Task: estimate the r2SCAN result for La3Y2Si5 (Amm2) (remark: the magnetic order is undecided).
Answer: net magnetization 0.0 μB per atom

Task: estimate the r2SCAN result for Cu5GaO4 (P-1) (remark: the magnetic order is undecided).
Answer: net magnetization 0.0 μB per atom